DFT results

Compound  System  Functional  Remark  Bulk energy difference ΔE, parent phase minus monoclinic (P21/c) phase [meV per cation]
isolated slab with 6 metal-atom layers built from bulk ferroelectric Pca21 Hf0.5Zr0.5O2 in the (001) orientation  each surface takes up 1 H2O per 26 Å² cell, polar direction c, Hf and Zr ordered in alternate layers, face polarities refer to the film as cut  r²SCAN on r²SCAN+rVV10 geometries  not checked against measurements  55.3
isolated slab with 4 metal-atom layers built from bulk ferroelectric Pca21 ZrO2 in the (001) orientation  polar axis along c, uptake of 2 H2O per face per 27 Å² cell, face polarity as cut  PBEsol on r²SCAN+rVV10 geometries  not checked against measurements  52.3
freestanding (111)-oriented film of cubic HfO2 (P-43m, 5 cation layers thick)  both faces clean, not allowed to lower its symmetry  r²SCAN on r²SCAN+rVV10 geometries  not checked against measurements  176.4